Simulation summary

formula; space group; system; method; surface formation energy [J/m2]; measured
Zn3Ga2Ge3N8; P-4; (110) surface; r2SCAN; 1.95; -
SmRhBi; Pnma; (100) surface; r2SCAN; 1.05; -
ZnMoO4; C2/m; (110) surface; r2SCAN+U+rVV10; 0.39; -
alpha-Fe2O3; R-3c; (0001) surface; r2SCAN+U+rVV10; 1.64; Fe2O3 (R-3c): mean surface energy = 1.35 J/m² (300 K)
LiPdPt₆; Fm-3m; (111) surface plane; r2SCAN; 1.64; -
ZrAl₃₁Bi₁₆Sb₁₆; C2; (210) surface plane; r2SCAN+rVV10; 0.65; -
NaErCl4; P2/c; (100) surface; r2SCAN; 0.21; -
Pt3Te2; P-3m1; (0001) surface; r2SCAN; 0.07; -
Ni7PdSi8; P-1; (01-1) surface, no spin; PBEsol; 1.94; -
CaSb₂O₆; P4₂/mnm; (100) surface plane; r2SCAN; 1.02; -
Ti₅Ru₆Al; Immm; (112) surface plane; r2SCAN; 3.01; -
AgZn₂InS₄; I-4; (101) surface plane; r2SCAN; 0.67; -